| crystal | space group | case | method | calculated bandgap [eV] |
|---|---|---|---|---|
| ordered W₀.₅Mo₀.₅Te₁.₅Se₀.₅ | Cm, #8 | - | HSE06 hybrid DFT | 0.91 |
| Cd2SSe | I41/amd | +0.75% biaxial strain in the (001) plane | HSE06 hybrid DFT | 0.62 |
| Fe₃Co₂ | Fmmm, #69 | - | DFT-LDA | 0.00 |
| Ta6NiPt | Pm-3 | - | HISS | 0.00 |
| SrIn₂I₄ | C2/m, #12 | under 2 GPa | AM05 | 2.03 |
| Mg2Cd3S2Se3 | R3m | - | HISS | 2.44 |
| ordered ZrTa₀.₅Nb₂.₅O₆ | P1, #1 | - | vdW-DF-C09 | 0.91 |
| RbInSbH | P3m1, #156 | constrained to the RbGaSbH lattice | HSE06 hybrid DFT | 1.91 |